formula, theory, thermal expansion at 300 K (a) [ppm/K], thermal expansion at 300 K (b) [ppm/K], thermal expansion at 300 K (c) [ppm/K]
rhombohedral BiAlO3, DFT (r2SCAN), 7.5, 7.5, 7.8